Computed values

Sn<sub>2</sub>MgF<sub>6</sub> [P2<sub>1</sub>/c], p-type carriers by r2SCAN + SOC → (PF/τ)_max (300 K) 17 ×10¹⁰ W/(m K² s), (PF/τ)_max (600 K) 22 ×10¹⁰ W/(m K² s), (PF/τ)_max (900 K) 20 ×10¹⁰ W/(m K² s)